HSE predicts that monoclinic BaBiO3 in C2/m (-3% uniaxial strain along [001]) has a calculated direct gap E_g,dir of 1.962 eV, a ΔE vs. the undeformed cell of 7.465 meV atom⁻¹ and a σ (uniaxial, tension positive) of -4.779 GPa.